Compound  Space group  System  Functional  Result
cubic ZnMn₂S₄  Fd-3m  -  DFT (r2SCAN)  modulus of rigidity (G) 17 GPa; Young's modulus (Y) 47 GPa
monoclinic Ta₈Sn  C2/m  -  DFT (r2SCAN)  volume 18.4 Å3/atom
BaHoAgTe3  Cmcm  (011) surface  DFT (r2SCAN)  γ_surf 0.37 J/m²
HfTi3O8  P-1  -  r2SCAN+rVV10  ΔEf -3.46 eV atom⁻¹
CaS2O7  P21/c  (12-1) surface  DFT (r2SCAN)  IP 8.11 eV
monoclinic GaAl₂Sb₃  Cc  -  r2SCAN+rVV10  theoretical VBM–CBM gap 1.27 eV
tetragonal LaPdIn₅  P4/mmm  neutral In monovacancy, In-rich growth conditions  DFT (r2SCAN)  formation enthalpy 0.86 eV
ilmenite NaBiO3  R-3  -  hybrid DFT (HSE06)  theoretical Eg (direct) 2.78 eV
rhombohedral Ta₁₂Al  R-3m  -  DFT (r2SCAN)  r²SCAN adsorption energy of H -1.19 eV
rocksalt BaO  Fm-3m  -  HSE06 with spin-orbit coupling where it matters, at 300 K  m*_DOS,e (HSE06) 1.16 mₑ
monoclinic Ca₈HfTi₁₅O₄₀  Cm  -  r2SCANh  net magnetic moment μ 0.00 Bohr magnetons per atom
triclinic Li₆Ni₉(PO₄)₈  P-1  -  r2SCAN+U  calculated density 3.83 g/cm³; energy relative to the most stable decomposition products 57 meV per atom
defect chalcopyrite ZnGa₂Se₄  -  -  r2SCAN+rVV10  modulus of rigidity (G) 29 GPa; Young's modulus (Y) 71 GPa
orthorhombic Fe₂Pd₆Cu  Fmmm  -  DFT (r2SCAN)  incompressibility 176 GPa
KNb4Sb5O18  Cm  -  r2SCAN+rVV10  calculated density 5.57 g/cm³; energy relative to the most stable decomposition products 32 meV per atom; cohesive energy Ec 5.57 eV atom⁻¹
cubic Ti₃NiAl₂N  Fd-3m  -  DFT (r2SCAN)  ΔEf -1.04 eV atom⁻¹